{"formula": "C2H4 on Ir(111)", "case": "slab area 1.03 × 10⁻¹⁴ cm² per cell", "xc": "rev-vdW-DF2", "work function of the adsorbate-covered surface at 3.9 per nm² [eV]": 4.64, "mean Bader partial charge summed over each adsorbate, at 3.9 adsorbates per square nanometer [e]": -0.17, "work function of the adsorbate-covered surface at 4.8 per nm² [eV]": 4.45, "mean Bader partial charge summed over each adsorbate, at 4.8 adsorbates per square nanometer [e]": -0.17, "work function of the adsorbate-covered surface at 5.8 per nm² [eV]": 4.48, "mean Bader partial charge summed over each adsorbate, at 5.8 adsorbates per square nanometer [e]": -0.21}